Calculated properties

transition-state theory on r²SCAN+rVV10 predicts that trimethylaluminium adsorbed on a full inhibitor layer of acetic acid (bound by AcOH + OH* → C2H3O2* + H2O; 3.4 per nm²) on amorphous SiO₂ film surface with an areal OH density of 4.1/nm² (lateral cell area: 1.45 nm²) (remark: not checked against measurements; one patch of a glass that a learned potential made; the slab has a lower form; with estimated vibrations) has an Arrhenius E_a for molecular desorption at 250 °C of 1.22 eV, a log10 of the frequency factor for molecular desorption in s⁻¹ at 250 °C of 18.8, a log10(k_des/s⁻¹) for molecular desorption at 150 °C of 4.3, a log10(k_des/s⁻¹) for molecular desorption at 250 °C of 7.1 and a log10(k_des/s⁻¹) for molecular desorption at 350 °C of 9.0. transition-state theory on HSE06-D3(BJ)//r²SCAN+rVV10 predicts that MoF6 adsorbed on amorphous Si₃N₄ with 4.3×10¹⁴ cm⁻² NH₂ and 4.3×10¹⁴ cm⁻² NH (lateral cell area: 1.16 nm²) (remark: not checked against measurements; one patch of a glass that a learned potential made; the slab has a lower form) has an Arrhenius E_a for molecular desorption at 250 °C of 1.02 eV, a log10(k_des/s⁻¹) for molecular desorption at 150 °C of 5.4, a log10(k_des/s⁻¹) for molecular desorption at 250 °C of 7.8, a log10(k_des/s⁻¹) for molecular desorption at 350 °C of 9.3 and a log10(k_des/s⁻¹) for molecular desorption at 450 °C of 10.4.